DFT results

a tunnelling model on HSE06 + SOC gives C for Ge in the film (site 1, with 3 Ti and 3 Ge as neighbours) at a contact of amorphous Ti0.50(Si,Ge)0.50 on Si0.5Ge0.5, sample 2 a log10(contact resistivity in ohm-cm²) of -8.87.
a tunnelling model on HSE06 + SOC predicts that the B-for-Si substitution at plane 3, site 1 (4-fold coordinated by Si) in a-Ti₀.₃₃Si₀.₆₇-on-Si contact sample 4 has a log10(contact resistivity in ohm-cm²) of -9.37.